{"formula": "Ca2TiPt3Si4", "sg": "P-4m2", "xc": "DFT-r2SCAN", "DOS within ~0.4 eV of EF [states/eV per atom]": 0.449}